According to r²SCAN+U+rVV10, TaVO5 (Cc) has a minimum optical vibrational frequency of 96 cm^-1, a max. Gamma-point phonon frequency (incl. LO/TO splitting) of 1006 cm^-1 and a width of the range with a negative dielectric constant within the 770–1250 cm⁻¹ window of 0 cm^-1.

According to r²SCAN+U, perovskite CaMoO3 has a minimum optical vibrational frequency of 101 cm^-1.

According to r²SCAN+rVV10, LiBF4 (Cmcm) has a minimum optical vibrational frequency of 113 cm^-1, a max. Gamma-point phonon frequency (incl. LO/TO splitting) of 1218 cm^-1, a total hyperbolic bandwidth of 431 cm^-1 and a lowest IR-active phonon frequency of 230 cm^-1.

According to r²SCAN, Gd8W7Mo5O48 (P1) has a minimum optical vibrational frequency of 31 cm^-1.

According to r²SCAN+U, β-Cu2V2O7 (C2/c) has a minimum optical vibrational frequency of 56 cm^-1.

According to r²SCAN+rVV10, Sb2S3 (R-3m) has a minimum optical vibrational frequency of 51 cm^-1 and a max. Gamma-point phonon frequency (incl. LO/TO splitting) of 291 cm^-1.

According to r²SCAN+rVV10, CaSnTe2 (Pm) has a minimum optical vibrational frequency of 23 cm^-1 and a max. Gamma-point phonon frequency (incl. LO/TO splitting) of 181 cm^-1.

According to r²SCAN+rVV10, NaBi3Se5 (C2/m) has a minimum optical vibrational frequency of 16 cm^-1 and a max. Gamma-point phonon frequency (incl. LO/TO splitting) of 246 cm^-1.

At the r²SCAN+U level, Na6Fe3(PO4)4 (I-43d) shows a minimum optical vibrational frequency of 45 cm^-1.

At the r²SCAN+U level, CuMo2O7 (P2/c) shows a minimum optical vibrational frequency of 31 cm^-1.

According to r²SCAN, Lu4ScRu3 (P4/mmm) has a minimum optical vibrational frequency of 41 cm^-1, a highest Γ-point phonon frequency without LO–TO splitting of 166 cm^-1 and a Sc vibrational wavenumber (in phase with its own images) of 112 cm^-1.

At the r²SCAN+rVV10 level, Ag2ZnSnTeS3 (Cm) shows a minimum optical vibrational frequency of 38 cm^-1 and a max. Gamma-point phonon frequency (incl. LO/TO splitting) of 352 cm^-1.

At the r²SCAN+U level, Bi25FeO39 (P1) shows a minimum optical vibrational frequency of 30 cm^-1.

According to r²SCAN+U+rVV10, PbCu2O3 (Pmmn) has a minimum optical vibrational frequency of 31 cm^-1.

According to r²SCAN+rVV10, Ba2FeSbS5 (Pnma) has a minimum optical vibrational frequency of 48 cm^-1.

According to r²SCAN+D4, ZrO(SeO3) (P212121) has a minimum optical vibrational frequency of 50 cm^-1, a max. Gamma-point phonon frequency (incl. LO/TO splitting) of 883 cm^-1, a total hyperbolic bandwidth of 476 cm^-1 and a lowest IR-active phonon frequency of 54 cm^-1.

According to r²SCAN+rVV10, Pb4PoTe3 (Pm-3m) has a minimum optical vibrational frequency of 19 cm^-1 and a max. Gamma-point phonon frequency (incl. LO/TO splitting) of 112 cm^-1.

According to r²SCAN, VBO4 (P-43n) has a minimum optical vibrational frequency of 38 cm^-1 and a width of the range with a negative dielectric constant within the 770–1250 cm⁻¹ window of 297 cm^-1.

At the r²SCAN+rVV10 level, Li2Sn2Te3 (R-3m) shows a minimum optical vibrational frequency of 30 cm^-1 and a max. Gamma-point phonon frequency (incl. LO/TO splitting) of 329 cm^-1.

According to r²SCAN+U, NiWO(PO4)2 (Pnma) has a minimum optical vibrational frequency of 27 cm^-1.

At the r²SCAN+U level, FeB2O4 (I-4) shows a minimum optical vibrational frequency of 173 cm^-1.

According to r²SCAN+U, Sr4CrV3O12 (Cmmm) has a minimum optical vibrational frequency of 71 cm^-1.

At the r²SCAN+U level, Na3CaFe2(PO4)3 (Cmcm) shows a minimum optical vibrational frequency of 15 cm^-1.

At the r²SCAN+rVV10 level, Sr2Mg2O(BO3)2 (R-3m) shows a minimum optical vibrational frequency of 24 cm^-1, a max. Gamma-point phonon frequency (incl. LO/TO splitting) of 1361 cm^-1, a total hyperbolic bandwidth of 324 cm^-1 and a lowest IR-active phonon frequency of 24 cm^-1.